Simulation summary

BEEF-vdW gives Ti3Co5 (Cmmm) a D(E) averaged from about 0.2 eV below to about 0.2 eV above E_F of 0.620 states/eV per atom, a spin polarization around the Fermi energy of -17.83 % and a max. atomic spin moment m_s of 0.577 Bohr magnetons.